Calculated properties

[r²SCAN with spin–orbit coupling] Cs2ZrAs2O6 (P-3m1): valence spin splitting = 0.00 meV, valence spin splitting coefficient α = 0.00 eV Å, conduction spin splitting = 0.00 meV, conduction spin splitting coefficient α = 0.00 eV Å
[r²SCAN with spin–orbit coupling] C8H12N2O6 (P21/c): valence spin splitting = 0.00 meV, valence spin splitting coefficient α = 0.00 eV Å, conduction spin splitting = 0.00 meV, conduction spin splitting coefficient α = 0.00 eV Å
[r²SCAN with spin–orbit coupling] CdInO(AsO4) (C2/c): valence spin splitting = 0.00 meV, valence spin splitting coefficient α = 0.00 eV Å, conduction spin splitting = 0.00 meV, conduction spin splitting coefficient α = 0.00 eV Å
[r²SCAN with spin–orbit coupling] VO(PO4) (P4/n): valence spin splitting = 0.00 meV, valence spin splitting coefficient α = 0.00 eV Å, conduction spin splitting = 0.00 meV, conduction spin splitting coefficient α = 0.00 eV Å
[r²SCAN with spin–orbit coupling] Zr3SnO8 (I-42m): valence spin splitting = 0.00 meV, conduction spin splitting = 0.00 meV
[r²SCAN with spin–orbit coupling] C16H9N3O2 (Cc): valence spin splitting = 0.00 meV, conduction spin splitting = 0.00 meV
[r²SCAN with spin–orbit coupling] Ba2OF2 (Ibam): valence spin splitting = 0.00 meV, valence spin splitting coefficient α = 0.00 eV Å, conduction spin splitting = 0.00 meV, conduction spin splitting coefficient α = 0.00 eV Å
[r²SCAN with spin–orbit coupling] C16H12N4O22Rb2U (P-1): valence spin splitting = 0.00 meV, valence spin splitting coefficient α = 0.00 eV Å, conduction spin splitting = 0.00 meV, conduction spin splitting coefficient α = 0.00 eV Å
[r²SCAN with spin–orbit coupling] C6H6CdN4O4 (P-1): valence spin splitting = 0.00 meV, valence spin splitting coefficient α = 0.00 eV Å, conduction spin splitting = 0.00 meV, conduction spin splitting coefficient α = 0.00 eV Å
[r²SCAN with spin–orbit coupling] Ag2In2SnS6 (C2/m): valence spin splitting = 0.00 meV, valence spin splitting coefficient α = 0.00 eV Å, conduction spin splitting = 0.00 meV, conduction spin splitting coefficient α = 0.00 eV Å
[r²SCAN with spin–orbit coupling] RbLuSe4 (P4/nbm): valence spin splitting = 0.00 meV, valence spin splitting coefficient α = 0.00 eV Å, conduction spin splitting = 0.00 meV, conduction spin splitting coefficient α = 0.00 eV Å
[r²SCAN with spin–orbit coupling] C7H14INaO6 (C2221): valence spin splitting = 39 meV, conduction spin splitting = 0.00 meV
[r²SCAN with spin–orbit coupling] Na2SrMgBi2 (Pmc21): valence spin splitting = 23 meV, conduction spin splitting = 52 meV, conduction spin splitting coefficient α = 2.9 eV Å
[r²SCAN with spin–orbit coupling] Cs2Y2ZrS6 (C2/m): valence spin splitting = 0.00 meV, valence spin splitting coefficient α = 0.00 eV Å, conduction spin splitting = 0.00 meV, conduction spin splitting coefficient α = 0.00 eV Å
[r²SCAN with spin–orbit coupling] Cs3AlH6 (Fm-3m): valence spin splitting = 0.00 meV, valence spin splitting coefficient α = 0.00 eV Å, conduction spin splitting = 0.00 meV, conduction spin splitting coefficient α = 0.00 eV Å
[r²SCAN with spin–orbit coupling] K4PH (C2/c): valence spin splitting = 0.00 meV, valence spin splitting coefficient α = 0.00 eV Å, conduction spin splitting = 0.00 meV, conduction spin splitting coefficient α = 0.00 eV Å